Simulation summary

Q: What does DFT (PBE) give for a two-dimensional crystal of Sn3S4Se2 [C2/m] (2 layers)?
A: The ionization potential is 6.09 eV.

Task: estimate the DFT (PBE) result for L10 PdZn(101) surface [P4/mmm] (17.7 Å film).
Answer: work function 4.66 eV

Task: estimate the WC result for Bi4PO4Cl(010) surface [C2/m] (5.8 Å film) (remark: doubtful).
Answer: work function 3.58 eV

Task: estimate the r2SCAN meta-GGA result for neutral V_Nb in Nb2HfO6 [P42/mnm] (36-atom cell).
Answer: mean outward shift of the defect site's first shell of neighbours 0.136 Å and largest shift of a host atom 0.293 Å